formula & symmetry & case & functional & result \\
\hline
WNbS2Se2 & P-6m2 & As substituting for Se, 25% As & LDA & DOS near E_F (about ±0.4 eV) 0.411 states/eV per atom \\
fcc Ti & - & neutral N in an interstitial position, 27-atom cell & revTPSS & DOS near E_F (about ±0.4 eV) 1.527 states/eV per atom \\
Ti₂NbVN₄ & Pmmm & N-site H (next to 2 Nb and 4 Ti), 6.25% H & PBEsol & DOS near E_F (about ±0.4 eV) 0.545 states/eV per atom \\
PdPtGeSi & Pmn2₁ & - & PBE & DOS near E_F (about ±0.4 eV) 0.271 states/eV per atom \\
Pt₁₂GaGeSn₂ & I4/mmm & - & PBE & DOS near E_F (about ±0.4 eV) 0.387 states/eV per atom; ΔH_mix relative to Pt₆GaSn (P4/mmm) and Pt₆GeSn (P4/mmm) -6.043 meV per atom \\
Li₂CuS₂ & P4̄m2 & neutral Cu-on-Li antisite (site 1 of 2), under -1.5% of biaxial strain in the (001) plane (on the ordered crystal's own axes), 30-atom cell & PBE & DOS near E_F (about ±0.4 eV) 0.508 states/eV per atom \\
WC-type NbN & P6̄m2 & neutral N self-interstitial, 36-atom cell & LDA & DOS near E_F (about ±0.4 eV) 0.183 states/eV per atom \\
TiWTe3S & - & sheet & revPBE & DOS near E_F (about ±0.4 eV) 0.545 states/eV per atom \\
PdPtSTe & R3m & S-site Sb, 1 in 7 & r²SCAN+D3(BJ) & DOS near E_F (about ±0.4 eV) 0.473 states/eV per atom \\
TaMoS₄ & P6̄m2 & S-site I (next to 3 Mo), 1 in 36 & LDA & DOS near E_F (about ±0.4 eV) 0.297 states/eV per atom \\
Zr2V3Fe & R-3m & - & PBE & DOS near E_F (about ±0.4 eV) 0.981 states/eV per atom \\
ordered In₀.₅Ga₁.₅NAs & Pm & - & PBE & DOS near E_F (about ±0.4 eV) 0.072 states/eV per atom; ΔH_mix relative to In₂NAs (Pmn21) and Ga₂NAs (Pmn21) -31.47 meV per atom \\
TaMoSe₄ & P6̄m2 & - & r²SCAN+rVV10 & DOS near E_F (about ±0.4 eV) 0.345 states/eV per atom \\
γ-TiCu & P4/nmm & - & r²SCAN+rVV10 & DOS near E_F (about ±0.4 eV) 0.567 states/eV per atom \\
AgTa₂Sb₃ & P4̄m2 & neutral Sb-site vacancy (5-fold site), 24-atom cell & PBEsol & DOS near E_F (about ±0.4 eV) 0.595 states/eV per atom \\
TiSe2 & - & Sc substituting for Ti in a sheet, 25% Sc & PBEsol & DOS near E_F (about ±0.4 eV) 0.285 states/eV per atom \\